Calculated properties

## zinc-blende GaAs [F-43m, No. 216], magnesium replacing gallium adjacent to oxygen replacing arsenic, charge 0, atom: As with 3 Ga at 2.42 to 2.43 Å and 1 Mg at 2.60 Å, 2.6 Å from the defect
r2SCAN ΔSCF results
remark: such values missed their lab check; one k-point can split like atoms by about 0.3 eV
As 3d binding energy shift with respect to the pristine bulk: -0.50 eV
initial-state contribution to the As 3d core-level shift relative to the perfect crystal: -0.57 eV
final-state contribution to the As 3d core-level shift relative to the perfect crystal: 0.07 eV